RPBE gives Mn diffusion along the Σ13 (510)[001] symmetric tilt grain boundary in fcc Cu (remark: the same calculation in r2SCAN missed its lab check) an energy of Mn in the substitutional position above its ground-state configuration there of 0.00 eV, a relative stability of the Mn_Cu–V_Cu pair (energy above the most stable Mn state there) of 0.26 eV and a ΔE_int for Mn (interstitial or interstitialcy, relative to the most stable Mn state there) of 0.34 eV.
RPBE gives bulk diffusion of Mn in fcc Rh (remark: the same calculation in r2SCAN missed its lab check) an energy of Mn in the substitutional position above its ground-state configuration there of 0.00 eV and a relative stability of the Mn_Rh–V_Rh pair (energy above the most stable Mn state there) of 1.67 eV.